{"compound": "InGaZnO4", "space_group": "P2/m", "system": "Hg on Ga's site, Ga and Zn ordered in rows, charge 0, spin 1/2, about Cs symmetry, nucleus: Hg with 5 O at 2.09 to 2.21 Å, part of the defect, 2.18 Å from the atom with the most spin", "method": "PBEsol on HSE06 geometries", "remark": "the isotropic part lacks core polarization", "isotropic ¹⁹⁹Hg hyperfine coupling a [MHz]": -663, "axial ¹⁹⁹Hg hyperfine coupling b (A∥ = a + 2b) [MHz]": 115}